DFT results

[SevenNet-l3i5 (machine-learned potential)] ordered Ba0.25Sr0.75ZrO3 (space group P-42m) (remark: without LO-TO splitting): highest phonon wavenumber at q = 0 (without LO–TO splitting) = 784 1/cm
[r2SCAN] BaPbAu2As2 (space group P-3m1): ρ_calc = 9.640 g/cm³, mean nearest-neighbour distance = 2.842 Å, unit-cell parameter a = 4.489 Å, lattice parameter c = 8.766 Å, average of the 12 shortest interatomic distances from the Pb site = 3.310 Å